Computed values

Formula  System  Method  Remark  Initial-state contribution to the O 1s binding energy shift from the average over O atoms in the defect-free film [eV]  O 1s binding energy shift in the initial-state approximation, relative to the same atom without the defect [eV]
am-InGaZnO4  O atom (of a hydroxyl; neighbours Zn at 1.91 Å (which has 4 O), Ga at 2.13 Å (5 O), In at 2.31 Å (6 O); H at 0.979 Å; 0.98 Å from the defect) at interstitial H (charge +1; as a hydroxyl; nearest metals Zn at 2.2 Å, In at 2.5 Å, In at 2.6 Å, Ga at 2.6 Å and In at 2.7 Å)  r2SCAN  not checked against measurements; a learned potential made the glass; without the cell's charged background, about 0.2 eV higher per unit of positive charge; with the core hole its sign may differ  1.25  1.98